Computed values

Crystal, Space group, System, Functional, Result
La₅In₃O, "Fmmm, no. 69", "Pb_In defect (9-fold site), 1 out of 12", LDA, density of states N(E) averaged over approximately EF ± 0.4 eV 1.043 states/eV per atom
La₂Ni₂Au, "Cmmm, no. 65", -, PBEsol, density of states N(E) averaged over approximately EF ± 0.4 eV 0.756 states/eV per atom; G_Hill 22.74 GPa; VRH Young's modulus 62.72 GPa; polycrystalline Poisson's ratio ν (Hill average) 0.379
Ba2Au3Sn4Bi, P-4m2, "neutral Ba interstitial, 30-atom cell", HISS, density of states N(E) averaged over approximately EF ± 0.4 eV 0.314 states/eV per atom
Ta₂Nb₂C₅, "Cm, no. 8", -, LDA, density of states N(E) averaged over approximately EF ± 0.4 eV 0.388 states/eV per atom
TiTa₆Nb₂, "P3̄m1, no. 164", "Mo_Nb defect, 1 out of 8", PBEsol, density of states N(E) averaged over approximately EF ± 0.4 eV 1.343 states/eV per atom
FeNi14Si, P4/mmm, -, r2SCAN, density of states N(E) averaged over approximately EF ± 0.4 eV 0.976 states/eV per atom; spin polarization P close to the Fermi level -64.61 %; maximum spin magnetic moment on a single atom 3.145 μ_B
Y₄ZnSe₃, "I4/mmm, no. 139", -, r²SCAN+SOC, density of states N(E) averaged over approximately EF ± 0.4 eV 0.440 states/eV per atom
CaCoGa₄, "Pmma, no. 51", -, r2SCAN, density of states N(E) averaged over approximately EF ± 0.4 eV 0.302 states/eV per atom
HfTa₇C₈, "P2/m, no. 10", "V_Ta[0] defect (site 1 of 5), supercell of 32 atoms", PBEsol, density of states N(E) averaged over approximately EF ± 0.4 eV 0.286 states/eV per atom
YIn2SnSe4, P2/m, -, r2SCAN, density of states N(E) averaged over approximately EF ± 0.4 eV 0.302 states/eV per atom
TiMo₃S₆Se₂, "Pm, no. 6", -, r²SCAN+D3(BJ), density of states N(E) averaged over approximately EF ± 0.4 eV 0.291 states/eV per atom
Zr2IrPt3Si4, P-4m2, -, r²SCAN-L, density of states N(E) averaged over approximately EF ± 0.4 eV 0.228 states/eV per atom
PdNi₇Ge₄, "Pm, no. 6", "Cu_Ni defect (site 2 of 7), 1 out of 14", vdW-DF, density of states N(E) averaged over approximately EF ± 0.4 eV 0.457 states/eV per atom
Zr₅Te₆, "P3̄m1, no. 164", "Nb_Zr defect (site 1 of 4), 1 out of 15", WC, density of states N(E) averaged over approximately EF ± 0.4 eV 0.669 states/eV per atom
Hf4TaSe10, P-1, "Nb substituting for Hf (site 1 of 2), 1 in 8", optB86b-vdW, density of states N(E) averaged over approximately EF ± 0.4 eV 0.336 states/eV per atom
PdPtSn4, P4/mmm, -, LAK, density of states N(E) averaged over approximately EF ± 0.4 eV 0.382 states/eV per atom